First-principles data

AuPb2/β-Ga2O3(001) interface | r2SCAN | interface energy 1.27 J/m²
NbB on H-terminated diamond(110) | r2SCAN | interface energy 2.60 J/m²
Ga2AsSb with an a-TaO2.14N0.24 overlayer | dielectric-dependent PBE0 (remark: a learned potential made the glass; this method failed its lab check) | calculated insulator gap 4.782 eV
MoTe2(0001) (P6_3/mmc) with a Ti2InN(0001) (P6_3/mmc) overlayer | r2SCAN+rVV10 (remark: this method failed a lab check: work of separation) | work of separation 1.78 J/m²
I-42d CuGaSe2(110) on F-43m ZnS(110) | r2SCAN+rVV10 with dielectric-dependent hybrid r2SCAN band edges (remark: this method missed its lab check) | conduction offset (film less substrate) -0.98 eV
the interface of CoSi(001) on Si(001) | r2SCAN (remark: an idealized interface; this method failed its lab check) | electron barrier 0.50 eV | hole barrier 0.27 eV
Ir(111)/MoSi2(101) interface | r2SCAN+rVV10 (remark: this method failed its lab check) | work of separation 4.43 J/m² | work of adhesion (at most twice the metal's surface energy) 4.43 J/m² | contact angle 58 degrees
PtTe2 on GaN(0001) | r2SCAN | interface energy 1.21 J/m²
P4/mmm FePt(100) on Pnma GaO2H(100) | r2SCAN+rVV10 with HSE06 band edges (remark: this method failed a lab check: a barrier's change between two metals on one substrate) | electron barrier 1.03 eV | hole barrier 4.50 eV
V3Sb/Ge(111) interface | r2SCAN with HSE06 band edges (remark: this method failed its lab check) | electron barrier 0.52 eV | hole barrier 0.13 eV
Ag2ZnSiO4(010) (Pc) with a BaSiO3(001) (P2_12_12_1) overlayer | r2SCAN+rVV10 | work of separation 1.12 J/m² | shortest distance across 1.97 Å | interface dipole -1.65 eV
amorphous B0.6Zn0.4O1.3 on 4H-SiC | r2SCAN with hybrid band edges (remark: a learned potential made the glass; this method failed a lab check: barrier for electrons) | electron barrier 0.87 eV